{"compound": "reduced-density amorphous InGaZnO₄ (ρ = 4.75 g cm⁻³)", "system": "O atom (bonded to 3 In; 3.39 Å from the defect) at an O vacancy (charge 0; the missing O was bonded to 3 In; nearest metals In at 1.8 Å, In at 1.9 Å, In at 2.3 Å, Ga at 3.2 Å and Zn at 3.6 Å)", "method": "r²SCAN", "remark": "such values missed their lab check; a learned potential made the glass", "¹⁷O C_Q [MHz]": 5.53, "electric-field-gradient (EFG) asymmetry η": 0.62}
{"compound": "amorphous In-Ga-Zn oxide (In:Ga:Zn = 2:1:1)", "system": "O atom (bonded to 2 In and 1 Ga; 3.91 Å from the defect) at an O vacancy (charge 0; the missing O was bonded to 3 In; nearest metals In at 1.7 Å, In at 1.9 Å, In at 2.3 Å, In at 3.1 Å and Ga at 3.3 Å)", "method": "r²SCAN", "remark": "such values missed their lab check; a learned potential made the glass", "¹⁷O C_Q [MHz]": 3.89, "electric-field-gradient (EFG) asymmetry η": 0.70}